Simulation summary

With r2SCAN+rVV10//rev-vdW-DF2, we obtain for SiH2CH3 adsorbed on Si-terminated IrSi(011) (axes b < a < c) precovered with 2.5 CH2CHCH2 per nm² (simulation cell of 1.57 nm² in the surface plane) (remark: the same calculation in rev-vdW-DF2 missed its lab check on clean surfaces) a formation energy (against CH4(g), SiH4(g) and H2(g)) of -1.62 eV and a change in adsorption energy from the clean surface (positive if weaker) of -0.03 eV.